Computed values

| Compound | Space group | Case | Functional | Remark | Result |
|---|---|---|---|---|---|
| RuAl(110) with 4.0 Cl per square nanometre adsorbed on its terrace | - | etch step *RuCl + *Cl → RuCl2(g) (the Ru is an adatom, and takes Cl from the terrace), 1.00 nm² cell | r2SCAN+rVV10 | its electronic state is in doubt; r2SCAN+rVV10's magnetism here may be an artefact | Bader charge of the reacting Cl at the TS -0.64 e |
| oxalic-acid wet-etch step cleaving the Hf-O bond of Hf(OH)3-OHf(OH)3, a cluster representing HfO2, in water | - | 3 further explicit waters, etchant at 1 mol/L, a path on which the metal first binds the new group | ωB97M-V/SMD//B3LYP-D4 | this method missed its lab check; the change with temperature is unreliable; the metal has fewer neighbors than in many solids, so may react far more easily than its film; the metal may hold too few waters; ωB97M-V's barriers on metals are below measured ones; forms with a further bridge, which can be much lower, were left out | activation free energy at 80 °C (largest rise from the reactants or any earlier minimum, on or off the pathway) 54.7 kJ mol⁻¹; log10 of the per-bond transition state theory rate in s⁻¹ at 80 °C in 1 M etchant 4.8 |
| ferroelectric orthorhombic HfO2 | - | native O interstitial neighboring a Ti dopant on a Hf site (O_i–Ti_Hf), charge -1, spin 1/2, about C1 symmetry, nucleus: Hf with 7 O at 2.06 to 2.23 Å, 2.06 Å from the atom with the most spin | r2SCAN on HSE06 geometries | this charge is never the stable one; the electron may be partly the host's own; the isotropic part lacks core polarization | Hf-177 isotropic HFCC -9.40 MHz; ¹⁷⁷Hf dipolar HFC A_dip (A∥ = A_iso + 2A_dip) -0.40 MHz |
| gas-phase reaction B(CH3)3 + HI → BI(CH3)2 + CH4 | - | - | CCSD(T)//ωB97X-D3(BJ) | - | reaction enthalpy ΔHr (298 K) -75.1 kJ mol⁻¹ |
| BeO | P63mc | wurtzite structure, in shear on (0001) along [1-100], other stresses relaxed | DFT (PBEsol) | not checked against measurements | engineering shear strain at peak shear stress 29.8 % |
| amorphous gallium-zinc oxide (1:5 Ga:Zn) | - | Zn atom (bonded to 4 O at 1.94 to 2.06 Å) (the lower in coupling of 2 such), defect-free, quenched sample 3 | LAK on r2SCAN geometries | such values missed their lab check; a learned potential made the glass | nuclear quadrupole coupling constant C_Q of ⁶⁷Zn -20.2 MHz |
| OSG (SiCOH) with one methyl group per three Si atoms (modeled as Si30C10O55H30) | - | reaction Si-O + HBr → Si-Br + H-O of one molecule with one Si-O bond, at one 1.63 Å bond picked for a low product, with the attacked Si bonded to 3 O and 1 C, and the leaving O to 2 Si at an angle of 151° to the bond, before the molecule comes | r2SCAN+rVV10 | the glass is a bond-switching model | Bader atomic charge Q of the attacked silicon centre 3.15 e; AIM charge on the departing oxygen atom -1.65 e |
| a Si dangling bond (backed by two Si and one O) near the interface of HfSiO4 on Si(001) | - | 0.6 Å into the Si from interface 2, the lower (001) face of Si against HfSiO4, total charge 0, reaction: Si• + H2S → Si-SH + H | RPBE | one path at one site in one model; the bonds that change differ from those named; the released atom ends up bonded, not free; not checked against measurements | apparent activation energy relative to the separated neutral dangling bond and gas-phase H2S 1.94 eV; ΔEFS vs. DB⁰ + H2S(g) 1.26 eV |
| short-circuited Mo(110)/wurtzite Al0.67Sc0.33N(0001)/Mo(110) capacitor | - | 8 cation planes thick, ordered alloy with zigzag chains of the rarer cation, bcc Mo strained to fit the film, abrupt single-domain model, with 1/3 N removed and 1/3 O added for each outermost cation at its top interface, polarized toward the top interface | PBEsol on r2SCAN+rVV10 geometries | not checked against measurements | internal electric field along the film normal (positive along the polarization) -0.8 MV/cm |
| amorphous indium-zinc oxide (1:3 In:Zn) | - | O atom (bonded to 4 Zn; 3.81 Å from the defect) at interstitial H (charge +1; as a hydroxyl; nearest metals Zn at 2.4 Å, Zn at 2.4 Å, Zn at 2.6 Å, Zn at 2.6 Å and In at 2.6 Å) | DFT (r2SCAN) | not checked against measurements; a learned potential made the glass; without the cell's charged background, about 0.2 eV higher per unit of positive charge; with the core hole its sign may differ | O 1s binding energy shift without final-state effects, relative to the O average in the defect-free film 0.47 eV; initial-state oxygen 1s core-electron binding energy minus that of the same atom without the defect 0.36 eV |
| amorphous In-Ga-Zn oxide (In:Ga:Zn = 2:3:1) | - | In atom (bonded to 6 O at 2.08 to 2.47 Å), defect-free, quenched sample 3 | r2SCAN with semicore states | such values missed their lab check, which had only other elements; a learned potential made the glass | ¹¹⁵In NQCC (C_Q) -97 MHz |
| gas-phase protolysis MnCp2 + HCl → MnCpCl + CpH | - | - | PBE0-D3(BJ)//ωB97X-D3(BJ) | the same calculation in ωB97M-V missed its lab check on transition metals' reaction enthalpies; a ground state's spin is unsure | reaction enthalpy ΔHr (298 K) -54.3 kJ mol⁻¹ |
| wurtzite GaN | - | B dopant on a Ga site neighboring a B dopant on a Ga site (B_Ga–B_Ga), charge +1, C1 symmetry, local vibrational mode: the highest of 13 found about its light atoms | HSE06 at r2SCAN's lattice | further local modes may be missing | harmonic frequency 965 cm-1 |
| amorphous indium-zinc oxide (5:1 In:Zn) | - | In atom (neighbours O at 2.06, 2.10, 2.14, 2.17 and 2.50 Å; nearest metal In at 3.15 Å; 2.62 Å from the defect) at interstitial H (charge +1; as a hydroxyl; nearest metals Zn at 2.4 Å, In at 2.6 Å, In at 2.7 Å, In at 3.0 Å and In at 3.1 Å) | DFT (r2SCAN) | not checked against measurements; a learned potential made the glass; without the cell's charged background, about 0.2 eV higher per unit of positive charge; with the core hole its sign may differ | In 1s binding energy shift without final-state effects, relative to the In average in the defect-free film 0.28 eV; initial-state indium 1s core-electron binding energy minus that of the same atom without the defect 0.64 eV |
| Ba,Ta-codoped polar orthorhombic Hf0.5Zr0.5O2 (Pca2₁) with 3.12% Ba and 6.25% Ta on the cation sites | - | stress-free, one quasi-random Zr15Hf14Ta2BaO64 cell, lowest unconstrained path found for polarization reversal in 32 formula units | r2SCAN+rVV10 | not checked against measurements; the saddle is unconfirmed | transition-state energy for polarization switching, relative to the initial polar state 35.3 meV per formula unit |
| (OH + H)/Si(100)-(2×1) (one pair per dimer, all OH on one side of the row) | - | C atom (in a molecule with no bond to the surface; bonded to H and 2 N; C-N 1.32 to 1.35 Å) of intact adsorbed 1,2,4-triazole, coverage 0.85 per nm² | HSE06 ΔSCF on r2SCAN+rVV10 geometries | not checked against measurements; the surface is metastable, as it has a lower form | core-level C 1s binding-energy shift (relative to C bonded to H and 2 N in gaseous triazole, 1.32 and 1.36 Å from its heavy neighbours) -1.09 eV |
| Mg3CdTe4 | P-43m, #215 | Ag dopant on a Mg site (Ag_Mg), an ordered alloy | r2SCAN+rVV10 with HSE06 band edges | this method missed its lab check | maximum stable charge state, q_max 1 e; lowest stable defect charge state -1 e |
| alpha-Al2O3 | R-3c | Hf on Al's site next to a vacancy of O, charge 0, spin 1/2, about C1 symmetry, nucleus: Hf with 5 O at 2.02 to 2.34 Å, part of the defect and with the most spin | PBEsol on HSE06 geometries | - | spin-up minus spin-down electron count in the atom's Voronoi cell 0.492 electrons |
| V-for-W substitution in amorphous WSi2 | - | mean over sites | PBEsol on r2SCAN geometries | not checked against measurements; a learned potential made the glass | formation energy of the substitutional atom, bulk V and W references -0.70 eV |
| amorphous SiO2 containing one OH for every six silicon atoms (simulated as Si36O75H6) | - | reaction Si-OH + H2S → Si-SH + H2O of one molecule with one Si-OH bond, at one 1.61 Å bond picked as typical, with the attacked Si bonded to 4 O, and the leaving O to 1 H and 1 Si at an angle of 117° to the bond | r2SCAN on r2SCAN+rVV10 geometries | the same calculation in r2SCAN+rVV10 missed its lab check on reaction energies; the glass is a bond-switching model | E(reacted glass) + E(gas-phase by-product) − E(pristine glass) − E(gas-phase reactant) 0.92 eV |
| subsurface interstitial P under the Cu(100) surface | - | 1.7 P atoms/nm², most stable site 2.15 to 4.3 Å deep | rev-vdW-DF2 | - | frozen-host frequency of the lowest-lying of the three vibrational modes of the phosphorus atom 292 cm-1; second lowest of the three P normal-mode frequencies in a rigid host 343 cm-1; highest of the three vibrational frequencies of P (host atoms fixed) 428 cm-1 |
| the aqueous cleavage of the Ta-O bond of TaO(OH)2-OTaO(OH)2 (a cluster model of Ta2O5) by OH⁻ | - | 2 further explicit waters, etchant at 1 mol/L, hydrolysis | r2SCAN-D4/SMD//B3LYP-D4 | this method missed its lab check; the change with temperature is unreliable; rough, as its top isn't a saddle; the metal has fewer neighbors than in many solids, so may react far more easily than its film; the metal may hold too few waters; ωB97M-V's barriers on metals are below measured ones; forms with a further bridge, which can be much lower, were left out | log10 of the per-bond transition state theory rate in s⁻¹ at 80 °C in 1 M etchant 6.2 |
| Ti(N(CH3)2)2Cl2 adsorbed on Si/Ti-terminated C54-TiSi2(131) (axes a < b < c) | - | - | RPBE//rev-vdW-DF2 | the same calculation in rev-vdW-DF2 missed its lab check | adsorbate binding energy (negative = attractive) -0.91 eV; ΔEf (vs. Ti(s), CH4(g), NH3(g), HCl(g), H2(g)) 0.13 eV |
| amorphous indium-zinc oxide (1:2 In:Zn) | - | O atom (of a hydroxyl; neighbours Zn at 2.02 Å (which has 4 O), In at 2.15 Å (6 O), In at 2.26 Å (6 O); H at 1.003 Å; 1.0 Å from the defect) at interstitial H (charge +1; as a hydroxyl; nearest metals Zn at 2.2 Å, Zn at 2.5 Å, In at 2.6 Å, In at 2.6 Å and In at 2.8 Å) | LAK with a full core hole on r2SCAN geometries | such values missed their lab check; a learned potential made the glass | chemical shift of the O K absorption edge onset vs. the same atom with the defect absent 2.23 eV; shift in the center of gravity of the O K-edge absorption relative to the same atom without the defect 1.03 eV |